crystal; space group; case; functional; remark; result
yttrium scandium indium nitride YScInN3; P3m1; neutral V_In center (site 2 of 2), 36-site supercell, all Δμ = 0 relative to the elemental phases; PBEsol; -; formation enthalpy 5.27 eV
iridium cobalt nickel silicide IrCoNiSi6; I4mm; -; PBEsol; -; "lattice parameter a 3.826 angstrom; c lattice constant 16.65 angstrom; ρ 6.520 g/cm3; nearest-neighbor distance averaged over all atoms 2.331 angstrom; minimum distance between any two atoms 2.295 angstrom"
HfSnS4; Imma; Al substituting for Sn, 1 in 4; PBEsol; -; energy of substitution -0.86 eV
Re3N; P-6m2; (11-20) surface, 7.0 Å film; rev-vdW-DF2; doubtful: it includes the strain energy of another functional's geometry; surface energy γ 4.20 J/m²
CsB3C5; Amm2; -; PBEsol; -; "lattice parameter a 6.049 angstrom; length of lattice vector b 4.909 angstrom; c lattice constant 9.537 angstrom"
KCsPO3F; Pnma; -; SevenNet-0 (machine-learned potential); -; volume 19.4 Å3/atom
IrCo2Al; Immm; -; PBEsol; -; volume 12.1 Å3/atom
tungsten manganese arsenide WMnAs; P4/nmm; (100)-oriented surface, slab thickness = 5.7 Å; PBE; doubtful; density of states within about 0.2 eV of the Fermi energy 1.143 states/eV per atom
ZrSiC2 (11-20) surface; R3m; slab thickness = 4.9 Å; PBE; doubtful: it includes the strain energy of another functional's geometry; surface energy γ 1.65 J/m²
hafnium titanium vanadium oxide Hf2TiVO8; P1; -; PBE+U; -; highest spin magnetic moment among all atomic sites 0.996 Bohr magnetons
RbAu intermetallic; Pm-3m; -; MACE-MPA-0 (machine-learned potential); -; E_f -0.29 eV/atom
rutile-type RuO2 (001) surface; -; slab thickness = 7.7 Å; PBEsol; -; density of states within about 0.2 eV of the Fermi energy 0.487 states/eV per atom
Au3Zn; Pm-3m; (111) surface, 7.0 Å film; PBE; -; work function Φ 4.91 eV
indium scandium aluminum oxide InScAl2O6; P2_1/c; (010)-oriented surface, slab thickness = 7.7 Å; PBE0; -; calculated direct band gap 3.821 eV
cobalt nickel silicide Co2NiSi6; P-3m1; Al_Co center, x_Al = 25%; PBEsol; -; density of states within about 0.4 eV of the Fermi energy 0.248 states/eV per atom
TaNbO5; P2/m; H substituting for O (site 2 of 6), 1 in 20; r2SCAN; -; "total magnetization of the cell 1 Bohr magnetons; highest spin magnetic moment among all atomic sites 0.124 Bohr magnetons"